DFT results

## gallium zinc oxide (amorphous, 1 Ga per 2 Zn), nearest metal to an H on metal at an O vacancy holding one H (charge +1)
HSE06 ΔSCF on r2SCAN geometries results
remark: not checked against measurements; a learned potential made the glass; some sites include a lasting rearrangement of the glass
dispersion (1 s.d.) of gallium 2p core-level shifts among the 16 such sites occupied by gallium: 0.26 eV
dispersion (1 s.d.) of zinc 2p core-level shifts among the 5 such sites occupied by zinc: 0.22 eV